We ran PBEsol ΔSCF on r2SCAN+rVV10 geometries on a surface Cu atom (bonded to 9 Cu, and to 2 Ge of the adsorbate; 0.2 Å above the adsorbate-free surface's top heavy atom) beside intact adsorbed Ge2H6 on bare Cu(111) surface (coverage 1.14 per nm²) (remark: its lab check passed, but had no case like this; partly dissociated, with a bond stretched by over 18%; at best metastable, as a reacted form is lower) and found that its binding energy of the Cu 2p3/2 photoemission line (zero at the Fermi level, calibrated using one measured line) is 933.18 eV and its Cu 2p3/2 binding energy shift relative to the substrate peak is 0.37 eV.